First-principles data

monoclinic HfO2, Mn in an interstitial position (Mn_i) by DFT-HSE06 (remark: a lower state may be missing; less sure for a partly filled d or f shell; a charge may not be stable; the carriers may be the host's own; the host's gap may be too narrow; this method missed its lab check) → E(3+/4+) - E_VBM 0.14 eV